At the DFT (r2SCAN) level, LiAlSeS (space group Cc) shows a mean Li Bader volume of 3.8 Å^3, a mean Al Bader volume of 5.7 Å^3, a mean Se Bader volume of 40.1 Å^3 and a mean S Bader volume of 36.2 Å^3.
At the DFT (r2SCAN) level, Al<sub>6</sub>PtLa<sub>2</sub>Si<sub>4</sub> (space group R-3m) shows a mean La Bader volume of 23.2 Å^3, a mean Pt Bader volume of 39.4 Å^3, a mean Al Bader volume of 8.1 Å^3 and a mean Si Bader volume of 33.9 Å^3.